First-principles data

With DFT-HSE06, we obtain for the (V_N–Ga_Al) defect complex in AlN (charge -2, spin 1/2, about Cs symmetry, nucleus: N with 4 Al at 1.88 to 2.01 Å, 2.01 Å from the atom with the most spin, mean of 2 alike) a principal component of A(¹⁴N) with the smallest absolute value of 15.9 MHz, a principal component of A(¹⁴N) with the second-largest magnitude of 16.1 MHz, a largest-magnitude principal value of the ¹⁴N hyperfine tensor of 20.0 MHz and a core spin-polarisation contribution to the ¹⁴N Fermi contact term of -0.92 MHz.

Calculations on W on Ga's site in wurtzite GaN (space group P63mc) (charge +1, spin 1, about C3v symmetry, nucleus: N with 4 Ga at 1.94 to 1.95 Å, 4.99 Å from the atom with the most spin, mean of 3 alike) with DFT-HSE06 yield a principal component of A(¹⁴N) with the smallest absolute value of 0.81 MHz, a principal component of A(¹⁴N) with the second-largest magnitude of 0.82 MHz, a largest-magnitude principal value of the ¹⁴N hyperfine tensor of 1.19 MHz and a core spin-polarisation contribution to the ¹⁴N Fermi contact term of -0.07 MHz.

Calculations on the (N_B–B_N) defect complex in hexagonal BN (at the measured lattice, charge -1, spin 1/2, about C1 symmetry, nucleus: N with 3 B at 1.43 to 1.47 Å, 2.6 Å from the atom with the most spin) with DFT-HSE06 (remark: this charge is never the stable one) yield a principal component of A(¹⁴N) with the smallest absolute value of -3.11 MHz, a principal component of A(¹⁴N) with the second-largest magnitude of -3.62 MHz, a largest-magnitude principal value of the ¹⁴N hyperfine tensor of -4.76 MHz and a core spin-polarisation contribution to the ¹⁴N Fermi contact term of 0.90 MHz.